Computed values

Within BEEF-vdW, cubic BaSrZnSeO6 [F-43m, cubic] is found to have a shear modulus (Hill average) of 56.32 GPa, a Young's modulus (Hill average) of 145.0 GPa, a highest zone-centre vibration of the computed cell of 610.6 cm⁻¹, a Poisson's ratio (Hill average) of 0.287, a longitudinal speed of sound in a polycrystal of 5.589 km/s and a transverse speed of sound in a polycrystal of 3.054 km/s.
Within SevenNet-l3i5 (machine-learned potential), hexagonal Nb5MoC6 [P-62m, hexagonal] is found to have a shear modulus (Hill average) of 137.8 GPa, a Young's modulus (Hill average) of 351.6 GPa, a highest zone-centre vibration of the computed cell of 683.0 cm⁻¹, an energy of mixing from MoC and NbC in the P-6m2 structure of 18.14 meV/atom, a Poisson's ratio (Hill average) of 0.276 and a longitudinal speed of sound in a polycrystal of 7.705 km/s.
monoclinic Pd8Cu2In [C2/m, monoclinic] was studied in SevenNet-0 (machine-learned potential), where its shear modulus (Hill average) equals 27.46 GPa, its Young's modulus (Hill average) equals 77.55 GPa, its Poisson's ratio (Hill average) equals 0.412, its longitudinal speed of sound in a polycrystal equals 4.135 km/s, its transverse speed of sound in a polycrystal equals 1.598 km/s and its elastic Debye temperature equals 217.1 K.
Ta3Mo4 [R-3m] was studied in PET-OMat-S (machine-learned potential), where its shear modulus (Hill average) equals 85.41 GPa, its Young's modulus (Hill average) equals 227.9 GPa, its elastic constant C11 equals 338.4 GPa, its elastic constant C12 equals 172.6 GPa, its elastic constant C13 equals 180.2 GPa and its elastic constant C33 equals 319.6 GPa.
HgAsP [R3m] was studied in DFT (r2SCAN), where its shear modulus (Hill average) equals 13.53 GPa, its Young's modulus (Hill average) equals 34.26 GPa, its elastic constant C11 equals 95.58 GPa, its elastic constant C12 equals 19.69 GPa and its elastic constant C13 equals 6.95 GPa.
Cd5SeTe4 [Imm2] was studied in PET-OMat-S (machine-learned potential), where its shear modulus (Hill average) equals 13.87 GPa, its Young's modulus (Hill average) equals 36.85 GPa, its Poisson's ratio (Hill average) equals 0.329, its longitudinal speed of sound in a polycrystal equals 3.152 km/s, its transverse speed of sound in a polycrystal equals 1.593 km/s and its elastic Debye temperature equals 162.6 K.
Within DFT (PBEsol), tetragonal Cs2CuBrCl6 [I4/mmm, tetragonal] is found to have a shear modulus (Hill average) of 7.02 GPa, a Young's modulus (Hill average) of 18.31 GPa, an elastic constant C11 of 27.25 GPa, an elastic constant C12 of 20.09 GPa and an elastic constant C13 of 3.26 GPa.
Within PET-OMat-S (machine-learned potential), monoclinic La5Ir2Zn5 [C2/m, monoclinic] is found to have a shear modulus (Hill average) of 12.93 GPa, a Young's modulus (Hill average) of 35.94 GPa, a Poisson's ratio (Hill average) of 0.390, a longitudinal speed of sound in a polycrystal of 3.041 km/s, a transverse speed of sound in a polycrystal of 1.293 km/s and an elastic Debye temperature of 148.5 K.
Sr5Zn2 [C2/c] was studied in PET-OMat-S (machine-learned potential), where its shear modulus (Hill average) equals 5.88 GPa, its Young's modulus (Hill average) equals 15.73 GPa, its Poisson's ratio (Hill average) equals 0.336, its longitudinal speed of sound in a polycrystal equals 2.720 km/s, its transverse speed of sound in a polycrystal equals 1.350 km/s and its elastic Debye temperature equals 130.0 K.
TaPt3Ni [C2/c] was studied in EAM (force field), where its shear modulus (Hill average) equals 52.88 GPa, its Young's modulus (Hill average) equals 147.0 GPa, its Poisson's ratio (Hill average) equals 0.390, its longitudinal speed of sound in a polycrystal equals 3.953 km/s, its transverse speed of sound in a polycrystal equals 1.681 km/s and its elastic Debye temperature equals 231.3 K.
tetragonal CdHg4SSe4 [I-4m2, tetragonal] was studied in DFT (PBEsol), where its shear modulus (Hill average) equals 14.62 GPa, its Young's modulus (Hill average) equals 40.17 GPa, its elastic constant C11 equals 78.98 GPa, its elastic constant C12 equals 33.39 GPa, its elastic constant C13 equals 47.75 GPa and its elastic constant C33 equals 62.75 GPa.
tetragonal Ni10AlGaAs2 [I4/mmm, tetragonal] was studied in MACE-MPA-0 (machine-learned potential), where its shear modulus (Hill average) equals 64.09 GPa, its Young's modulus (Hill average) equals 170.4 GPa, its highest zone-centre vibration of the computed cell equals 314.2 cm⁻¹, its energy of mixing from Ni5GaAs and Ni5AlAs in the P4/mmm structure equals -0.310 meV/atom, its Poisson's ratio (Hill average) equals 0.329 and its longitudinal speed of sound in a polycrystal equals 5.595 km/s.
Within MACE-MPA-0 (machine-learned potential), tetragonal Sc3Pd12In [P4/mmm, tetragonal] is found to have a shear modulus (Hill average) of 53.26 GPa, a Young's modulus (Hill average) of 140.9 GPa, an elastic constant C11 of 181.3 GPa, an elastic constant C12 of 108.3 GPa, an elastic constant C13 of 107.3 GPa and an elastic constant C33 of 181.9 GPa.
tetragonal Sc3CoIn2 [P4/mmm, tetragonal] was studied in MACE-MPA-0 (machine-learned potential), where its shear modulus (Hill average) equals 37.63 GPa, its Young's modulus (Hill average) equals 96.75 GPa, its elastic constant C11 equals 128.2 GPa, its elastic constant C12 equals 32.98 GPa, its elastic constant C13 equals 64.96 GPa and its elastic constant C33 equals 94.69 GPa.
In the lab, MgF2 (P42/mnm) shows a shear modulus of 53.9 GPa, a Young's modulus of 138 GPa (298 K), a C11 of 140.2 GPa (sellaite, single crystal), a C12 of 88 GPa (single crystal), a C13 of 61.5 GPa (tetragonal, single crystal, 298 K) and a C33 of 199 GPa (tetragonal, single crystal, 298 K). rutile magnesium fluoride was studied in hybrid DFT (HSE06), where its shear modulus (Hill average) equals 54.18 GPa, its Young's modulus (Hill average) equals 137.8 GPa, its elastic constant C11 equals 138.9 GPa, its elastic constant C12 equals 87.76 GPa, its elastic constant C13 equals 62.95 GPa and its elastic constant C33 equals 204.8 GPa.
Within SevenNet-0 (machine-learned potential), orthorhombic Ti6AlInO2 [Amm2, orthorhombic] is found to have a shear modulus (Hill average) of 42.96 GPa, a Young's modulus (Hill average) of 115.5 GPa, a highest zone-centre vibration of the computed cell of 398.5 cm⁻¹, an energy of mixing from Ti3InO and Ti3AlO in the Cmcm structure of 10.07 meV/atom, a Poisson's ratio (Hill average) of 0.344 and a longitudinal speed of sound in a polycrystal of 5.868 km/s.